Simulation summary

Calculations on the Zr2Ti3Ge4 (010) surface (space group P2_1/c) (d_slab = 13.8 Å) with r2SCAN+D3(BJ)-ATM yield a work function of 3.33 eV.
Calculations on a (100) surface slab of Ti2RuSi2 (film thickness ~9 Å, plane indexed on the ordered lattice, V replacing the outermost Ti atoms) with HISS yield a calculated band gap of 0.00 eV.
With r²SCAN, we obtain for the (10-10) surface of LaPdIn (space group P-62m) (19.7 Å film) a density of states within about 0.2 eV of the Fermi level of 0.754 states/eV per atom.
Calculations on Nb at the Ta position (Nb_{Ta}) in TaWS2Te2 (space group P-6m2) (x_Nb = 25%) with PBEsol+DMFT yield a largest lasting moment of a d shell in the paramagnet of 0.223 μB and a largest instantaneous moment of a d shell of 1.703 μB.
Calculations on a two-dimensional structure of Hf2ZrNbS8 (space group Pm) (1 ML) with HISS+SOC yield a work function of 5.47 eV.
Calculations on Lu3HfN4 (space group Cmmm) with r²SCAN yield a volume of 12.8 Å³/atom.
With GAM, we obtain for neutral antisite C on the N sublattice (C_{N}) (site 3 of 3) in Ti4V2C3N3 (space group P3m1) (calculated in a cell of 48 atoms) a density of states within about 0.4 eV of the Fermi level of 0.449 states/eV per atom.
Calculations on a two-dimensional structure of HfVS2Se2 (space group Pm) (1 ML) with rVV10 yield a density of states within about 0.2 eV of the Fermi level of 0.431 states/eV per atom, a spin polarisation near the Fermi level of 80.81 % and a largest spin moment on one atom of 1.161 μB.
Calculations on Si at the Ga position (Si_{Ga}) in Sc4Pt3Ga (space group R-3m) (1 out of 4) with BEEF-vdW yield a density of states within about 0.4 eV of the Fermi level of 0.657 states/eV per atom.
With r²SCAN, we obtain for a (010) film of Pd6Cu5Ge (about 13 Å thick (on the ordered crystal's own axes)) a calculated band gap of 0.00 eV.
With PET-OMAD-S (machine-learned potential), we obtain for the PtPdAgB (11-20) surface (space group R3m) (d_slab = 9.2 Å) a surface energy of 1.53 J/m2.
Calculations on a two-dimensional structure of 3R-Lu2CCl2 (2 monolayers) with rev-vdW-DF2 yield an ionization potential of 5.85 eV.
Calculations on the (110) surface of MnFe4Ni5 (space group P4/m) (7.8 Å film) with r²SCAN yield a surface energy of 2.62 J/m2.
Calculations on CoPSe (space group Pca2_1) with r2SCAN+rVV10 (remark: doubtful) yield a hole mass (harmonic mean over directions) of 0.449 m_e.
Calculations on a neutral vacancy on the Te sublattice (V_{Te}) (4-fold site) in Ga2Te5 (space group C2/m) (supercell of 35 atoms, under tellurium-rich conditions) with PET-OMat-S (machine-learned potential) (remark: doubtful: it includes the strain energy of another functional's geometry) yield a formation energy of 0.91 eV.
Calculations on In at the Nb position (In_{Nb}) in m-LaNbO4 (1 out of 4) with SCAN+rVV10 (remark: doubtful: it includes the strain energy of another functional's geometry) yield a substitution energy of 8.97 eV.